Simulation summary

Within r2SCAN+rVV10, BaSr3Zr4Se12 [Pm] is found to have a m*$_{DOS}$ (electrons) of 0.77 mₑ, a CB effective density of states at 300 K of 1.7e+19 cm^-3, an energy distance from the lowest conduction band to the next of 0.04 eV, a hole mass of 0.50 mₑ, a density-of-states mass m$_d$* for holes of 0.56 mₑ and a 300 K effective density of valence-band states N$_V$ of 1e+19 cm^-3.

Within DFT (r2SCAN), cubic SrZn [Pm$\bar{3}$m] is found to have a mean Bader charge on strontium atoms of 1.23 e and a mean Bader charge on zinc atoms of -1.23 e.